DFT-r2SCAN gives Ta₂NiH₃ (Pna2₁) a net magnetization of 0.00 Bohr magnetons per atom.
DFT-r2SCAN predicts that Ge₂TaO₆ (R3̄) has a net magnetization of 0.00 Bohr magnetons per atom.
r²SCAN+rVV10 gives delafossite CuAlO₂ (R3̄m) a net magnetization of 0.00 Bohr magnetons per atom.
r²SCAN+U gives Sr₃MnO₅ (P4/nmm) a net magnetization of 0.00 Bohr magnetons per atom.
r²SCAN+rVV10 predicts that Ta₂SiO₇ (P2/c) has a net magnetization of 0.00 Bohr magnetons per atom.
rev-vdW-DF2 predicts that SnTaO₂N (P1̄) has a net magnetization of 0.00 Bohr magnetons per atom.
DFT-r2SCAN gives Na₄PbTi₃(CN₂)₈ (R3̄m) (remark: the magnetic order is undecided) a net magnetization of 0.06 Bohr magnetons per atom.
DFT-r2SCAN gives Au₂P₂S₆ (R3̄m) a net magnetization of 0.00 Bohr magnetons per atom.
DFT-r2SCAN predicts that BaZn₃O₄ (Pmn2₁) has a net magnetization of 0.00 Bohr magnetons per atom.
DFT-r2SCAN gives Ho₈Ir₂₄B₅ (R3̄m) (remark: 4f moments left out) a net magnetization of 0.00 Bohr magnetons per atom.
DFT-r2SCAN predicts that La₄Co₅Ru (P1̄) has a net magnetization of 0.00 Bohr magnetons per atom.
DFT-r2SCAN predicts that ScAl₃O₆ (Ia3̄) has a net magnetization of 0.00 Bohr magnetons per atom.
DFT-r2SCAN gives CaRu2O5 (Pbam) a net magnetization of 0.00 Bohr magnetons per atom.
DFT-r2SCAN gives Sc₂FeRu (Fm3̄m) a net magnetization of 0.00 Bohr magnetons per atom.
DFT-r2SCAN gives Y2MgPdO5 (P2/c) a net magnetization of 0.00 Bohr magnetons per atom.
r²SCAN+rVV10 predicts that Sc₃BSe₆ (P6̄m2) has a net magnetization of 0.00 Bohr magnetons per atom.